* rhombohedral GaSc3O6 [R32, No. 155], R32 configuration, 38% heteroatomic pairs: PBE enthalpy of formation -3.07 eV/atom
* monoclinic Al5Co2Pt3 [C2/m, No. 12]: rSCAN (remark: doubtful: it includes the strain energy of another functional's geometry) enthalpy of formation -0.81 eV/atom
* orthorhombic Zn2CdS2Se [Imm2, No. 44]: PET-MAD-S 1.6 (machine-learned potential) enthalpy of formation -0.90 eV/atom
* rhombohedral InScN2 [R-3m, No. 166]: PBE enthalpy of formation -0.74 eV/atom
* HfZrSn2O8 [P422]: PBEsol enthalpy of formation -2.62 eV/atom
* ScZrVMn [Pmmm]: LDA (remark: not the ground state; doubtful: it includes the strain energy of another functional's geometry) enthalpy of formation 0.26 eV/atom
* SnCoH3 [Cmcm]: optB86b-vdW (remark: doubtful: it includes the strain energy of another functional's geometry) enthalpy of formation 0.20 eV/atom
* Cu2V3S6Te [P-62m]: PBEsol enthalpy of formation -0.78 eV/atom
* orthorhombic Zn2Mn2N [Cmmm, No. 65]: MACE-MPA-0 (machine-learned potential) (remark: not the ground state) enthalpy of formation -0.12 eV/atom
* tetragonal SrCaLi2H6 [P4/mmm, No. 123]: PBE enthalpy of formation -0.48 eV/atom
* Rh3PtNi2Al6 [P4mm]: PET-OMat-S (machine-learned potential) enthalpy of formation -0.90 eV/atom
* SnGeSb4Se4Te4, two-dimensional structure: PBEsol enthalpy of formation -0.16 eV/atom
* GaAlAsSb [Pmm2]: SCAN (remark: doubtful: it includes the strain energy of another functional's geometry) enthalpy of formation -0.29 eV/atom
* monoclinic lutetium tantalate (LuTaO4) [P2_1/c, No. 14]: r2SCAN+rVV10 (remark: doubtful: it includes the strain energy of another functional's geometry) enthalpy of formation -3.58 eV/atom
* monoclinic AlAuIr3B7 [Pm, No. 6]: PET-OMat-S (machine-learned potential) enthalpy of formation 0.07 eV/atom
* hexagonal PbTaS2 [P6_3/mmc, No. 194]: revTPSS (remark: doubtful: it includes the strain energy of another functional's geometry) enthalpy of formation -0.87 eV/atom